r2SCAN meta-GGA predicts that TiGe53 in F-43m has a net moment of 0.00 μB per atom.
r2SCAN meta-GGA predicts that defect chalcopyrite magnesium gallium selenide has a net moment of 0.00 μB per atom.
r2SCAN meta-GGA predicts that Pd21Ge8 in I41/a has a net moment of 0.00 μB per atom.
r2SCAN meta-GGA gives NiRh18Zn10B8 in P4/mbm, No. 127 (remark: the magnetic order is undecided) a net moment of 0.05 μB per atom.
r2SCAN meta-GGA gives Mn5Co in Cmmm, No. 65 a net moment of 0.00 μB per atom.
r2SCAN meta-GGA gives ScHf2B6 in P6/mmm, No. 191 a net moment of 0.00 μB per atom.
HSE06 hybrid DFT gives La8Sc7CrO24 in P-1, No. 2 (remark: the magnetic order is undecided) a net moment of 0.07 μB per atom.
PBE0 predicts that Bi3Al5O12 in Ia-3d, No. 230 has a net moment of 0.00 μB per atom.
r2SCAN meta-GGA gives HfTa3C4 in Pm-3m a net moment of 0.00 μB per atom.
r²SCAN+rVV10 predicts that VTeS in C2/m, No. 12 (remark: the magnetic order is undecided) has a net moment of 0.00 μB per atom.
r²SCAN+rVV10 gives Rh2VTe2 in Pnma, No. 62 a net moment of 0.00 μB per atom.
r2SCAN meta-GGA gives thallium arsenic selenide in R3m, No. 160 a net moment of 0.00 μB per atom.